DFT results

[hybrid DFT (HSE06)] BiInSe3 (Pnma), (010) surface, 6.1 Å film: E_surf = 0.34 J/m²
[hybrid DFT (HSE06)] Ag8Sn (I4/mmm), (001) surface plane, 4.1 Å thick film (remark: doubtful: it includes the strain energy of another functional's geometry): E_surf = 0.83 J/m²
[N12] TaW2 (C2/m), (001) surface plane, 12.1 Å thick film (remark: doubtful: it includes the strain energy of another functional's geometry): E_surf = 3.73 J/m²
[DFT (PBEsol)] Au2Ca2PSb (P3m1), (11-20) surface plane, 8.9 Å thick film: E_surf = 0.73 J/m²